PBEsol+DMFT gives CHfN<sub>2</sub>Nb<sub>3</sub> (space group Imm2) a largest long-lived d-shell local moment in the paramagnetic state of 0.105 Bohr magnetons, a largest unscreened (instantaneous) d-shell local moment of 1.672 Bohr magnetons and a m*/m<sub>band</sub> of 1.086.

MACE-MPA-0 (machine-learned potential) predicts that intermetallic Sc<sub>6</sub>Ag<sub>2</sub>Ga<sub>3</sub>Sn (space group I4mm) has an elastic stiffness c44 of 43.46 GPa, a Poisson's ratio ν<sub>H</sub> in the Hill approximation of 0.356, a longitudinal wave speed c<sub>L</sub> in a polycrystal of 4.160 km/s, a polycrystalline transverse sound velocity of 1.967 km/s and a Debye temperature from elastic wave velocities of 242.8 K.